Calculated properties

KAlF4 (P4/mbm) by HSE06 hybrid DFT → calculated energy gap 9.54 eV
C2NS5Cl (P1) by r2SCAN+D4 → calculated energy gap 0.99 eV
RbMg2Se2Br (Imm2) by r2SCANh → calculated energy gap 3.83 eV
AgCl3 (C2) by DFT (PBE) → calculated energy gap 1.31 eV
Mo3SeI4 (C2/m) by HSE06 hybrid DFT → calculated energy gap 1.98 eV
YHSe (P63/mmc) by HSEsol → calculated energy gap 2.60 eV
PrCd3As3 (P63/mmc) by HSE06 hybrid DFT (remark: 4f levels left out) → calculated energy gap 0.80 eV
Sc2W3Os2Ir (P4/mmm) by r2SCAN meta-GGA → calculated energy gap 0.00 eV
Rb2CdGeSe4 (I-42m) by HSE06 hybrid DFT → calculated energy gap 2.73 eV
BaMgZnAs2 (Cmme) by r2SCAN meta-GGA → calculated energy gap 0.64 eV
Zr2NiP2 (P6_3/mmc) by r2SCAN meta-GGA → calculated energy gap 0.00 eV
Li8O(BO3)2 (P-1) by HSE06 hybrid DFT → calculated energy gap 6.42 eV